Nb2Cu3O8 (P-1, triclinic) | DFT-PBEsol (remark: not the ground state) | volume per atom 11 Å3/atom
SnHf2S2Se4 (P3m1, trigonal) | HSE06+D3(BJ) | volume per atom 23 Å3/atom
PtSnTiS6 (R3, rhombohedral), ε_biax = +1.2% in the (0001) plane | SevenNet-0+D3(BJ) (machine-learned potential) (remark: doubtful: it relaxed to a cell whose proportions differ from the given one's by over 8%) | volume per atom 19 Å3/atom
SnGaAg2Sr (I4mm, tetragonal) | vdW-DF-cx | volume per atom 23 Å3/atom